{"formula": "ordered Ga₀.₂₅Al₀.₇₅P", "sg": "P4̄3m", "case": "indium incorporated on the aluminum sublattice, ordered alloy", "xc": "DD-RSH-CAM", "only stable charge state q [e]": 0.00}
{"formula": "rhombohedral Sb2Te3", "sg": "R-3m", "case": "interstitial Ni", "xc": "r2SCAN+rVV10 with HSE06 band edges", "remark": "a lower state may be missing; a further charge may be stable; this method missed its lab check", "only stable charge state q [e]": 0.00}
{"formula": "InAlP2", "sg": "P-4m2", "case": "interstitial K", "xc": "DD-RSH-CAM", "remark": "the carriers may be the host's own; a lower state may be missing; a further charge may be stable; this method missed its lab check", "only stable charge state q [e]": 1}